Formula  Symmetry  Functional  Remark  Magnetization M [μB/atom]
TiVNi₂Sb₂  I4̄2d  r²SCAN  the magnetic order is undecided  0.00
Na2Mo5O4N5  P4/mmm  GGA-PBE  -  0.00